Calculated properties

Hg1 Li1 Te1 (Pnma, orthorhombic)
functional: LAK
remark: doubtful: it includes the strain energy of another functional's geometry
ΔEf: -0.29 eV per atom

MnTiCl6, sheet
functional: HSEsol
electron affinity χ: 5.31 eV

tungsten trisulfide (Pm-3m, cubic)
functional: r2SCAN
average volume per atom: 25.3 A^3/atom

monoclinic silver carbonate, +3.6% shear strain between [100] and [010]
functional: rSCAN
me*: 0.68 m_e

Al5 As3 In1 P3 (Cm, monoclinic)
functional: PBE
remark: doubtful
me*: 0.35 m_e

Ge1 N4 Si2 (P2_1/m, monoclinic)
functional: PBE
theoretical direct gap Eg,dir: 3.620 eV

FeNiB2 (I-4m2), +3.6% biaxial strain in the (100) plane, other dimensions held
functional: vdW-DF-C09
density of states within about 0.2 eV of the Fermi energy: 0.656 states/eV per atom
spin polarisation near the Fermi level: -23.66 %
maximum site-projected spin moment: 1.435 μ_B

Cd1 Mg5 O6 (Cm, monoclinic)
functional: r2SCAN
remark: doubtful: it includes the strain energy of another functional's geometry
ΔEf: -2.58 eV per atom

Hf1 O8 Zr3 (P-42m, tetragonal)
functional: RPBE
mean high-frequency relative permittivity: 5.403
long-wavelength refractive index n∞ averaged over polarisation directions: 2.324
optical birefringence (extraordinary minus ordinary): -0.118

Al2 Ga3 In1 N6 (P3m1, trigonal), +1% biaxial strain in the (11-20) plane
functional: PET-MAD-S 1.6 (machine-learned potential)
average volume per atom: 11.9 A^3/atom

pyrochlore lutetium titanate
functional: LDA
theoretical electronic band gap: 2.53 eV

Fe1 Ru1 V2 (P4/mmm, tetragonal), -0.8% biaxial strain in the (100) plane
functional: RPBE
average volume per atom: 13.2 A^3/atom

TaNb (P4/nmm), P4/nmm order with 75% unlike pairs
functional: PET-OMat-S (machine-learned potential)
total energy with respect to the P4/nmm configuration with 25% unlike-atom pairs: 2.390 meV/atom

Cs2FCl (P4/mbm)
functional: SevenNet-0 (machine-learned potential)
ΔEf: -2.24 eV per atom

Al1 In2 P3 (P3m1, trigonal)
functional: LDA
C33: 145.2 GPa
C44: 33.18 GPa
isotropic Poisson ratio (VRH): 0.286
Vickers hardness (empirical model): 5.721 GPa
polycrystalline longitudinal sound velocity: 5.510 km/s
transverse wave speed cT in a polycrystalline solid: 3.014 km/s

B1 calcium oxide
functional: PBEsol
ΔEf: -3.09 eV per atom
experiment: formation enthalpy -635.09 kJ/mol